Calculated properties

GGA-PBEsol run on Rb2As2SSe3 (P1, triclinic), Sn_As (site 1 of 2), substitution level 1/8 finished: computed widest gap near the Fermi level = 0.838 eV, computed gap between filled and empty levels = 0.323 eV
HSE run on AlPtLu (Pnma, orthorhombic) finished: density of states within about 0.4 eV of the Fermi level = 0.351 states/eV per atom
SevenNet-l3i5 (machine-learned potential) run on CoPt2Ge4 (C2/m) finished: shear modulus (Hill average) = 32.21 GPa, Young's modulus (Hill average) = 89.09 GPa, Poisson's ratio (Hill average) = 0.383, longitudinal speed of sound in a polycrystal = 3.970 km/s, transverse speed of sound in a polycrystal = 1.729 km/s, elastic Debye temperature = 229.4 K
GGA-PBEsol run on BaPt4Al4, (101) film, about 8 Å thick (on the ordered crystal's own axes), with Zn for the outermost Al (remark: doubtful) finished: density of states within about 0.2 eV of the Fermi level = 0.506 states/eV per atom